[WC] Cu2CdGeS4 (Fmm2): computed bandgap = 0.53 eV; vs experimental value: Cu2CdGeS4 (orthorhombic, Pmn21): band gap 2.05 eV
[BEEF-vdW] Au2In2Sb (P3m1), at 1 GPa: density of states within about 0.2 eV of the Fermi energy = 0.434 states/eV per atom
[DFT-PBEsol] ordered NaBa0.5Sr0.5BO3 (Cm), ε_biax = +1% in the (100) plane (remark: doubtful): m_h* (harmonic average over directions) = 2.426 m0
[DFT (r2SCAN)] LaHgSbS (R-3m), -3.6% biaxial strain in the (0001) plane: average volume per atom = 27.9 Å³/atom
[SCAN] Ti2V2Si2C (Cm): density of states within about 0.2 eV of the Fermi energy = 0.593 states/eV per atom
[SCAN] BaLaTi2O5 (P4/mmm) (remark: doubtful: it includes the strain energy of another functional's geometry): heat of formation = -3.34 eV atom⁻¹
[MACE-MPA-0 (machine-learned potential)] La2RuTiO6 (P4/mmm) (remark: without LO-TO splitting): highest Γ-point phonon frequency = 663 1/cm
[AM05] KHCl2 (R-3m): heat of formation = -1.25 eV atom⁻¹